Simulation summary

1. tetragonal In2GaAlAs4 [I-42m], Sn atom occupying a Ga lattice site (SnGa), 1 of 5 replaced: DFT-HSE06 calculated widest gap near the Fermi level 0.853 eV, calculated gap between filled and empty levels 0.000 eV
2. monoclinic Ba2SrB2O6 [C2/m], neutral Ba self-interstitial (Ba_i), vs. pure elements, 33 atoms/cell: MACE-MPA-0 (machine-learned potential) formation energy 3.71 eV
3. BaCoSi2, (100) film, about 10 Å thick (on the ordered crystal's own axes), with Sr for the outermost Ba: DFT-HSE06 calculated band gap 0.00 eV
4. (100) tetragonal SrCu2SiS4 surface [I-42m], film thickness 9.2 Å: DFT-HSE06 ionization energy 5.71 eV
5. (0001) rhombohedral MgPd4Sn2 surface [R-3m], film thickness 14.5 Å: PET-OMAD-S (machine-learned potential) surface energy 0.73 J/m²
6. Cs2Li2HfSe4 [C222], Rb substituting for Cs, 1 in 8: r2SCAN+D3(BJ) (remark: doubtful: it includes the strain energy of another functional's geometry) substitution energy 0.18 eV
7. orthorhombic K2CuPbN6O12 [Fmmm]: DFT-PBEsol spin polarisation near the Fermi level -41.49 %, largest spin moment on one atom 0.446 μB
8. corundum-type vanadium sesquioxide [R-3c], Cl atom occupying an O lattice site (Cl_O), 1 of 24 replaced: DFT-PBEsol (remark: doubtful) substitution energy 4.46 eV
9. LaRhBN [P4/nmm], Y substituting for La, 1 in 8: DFT-r2SCAN substitution energy -0.05 eV
10. tetragonal Rh3Cu [I4/mmm], neutral antisite Cu on the Rh sublattice (CuRh) (site 1 of 2), 32-atom simulation cell: vdW-DF3-opt1 density of states within about 0.4 eV of the Fermi level 1.252 states/eV per atom
11. FePt2, thin (10-10)-oriented layer, approx. thickness 13 Å, Ru instead of the outermost Fe: DFT-PBEsol density of states within about 0.2 eV of the Fermi level 1.047 states/eV per atom, spin polarisation near the Fermi level -2.47 %, largest spin moment on one atom 3.078 μB
12. (10-10) hexagonal BaAu5 surface [P6/mmm], film thickness 4.0 Å: DFT-PBEsol (remark: doubtful) density of states within about 0.2 eV of the Fermi level 0.355 states/eV per atom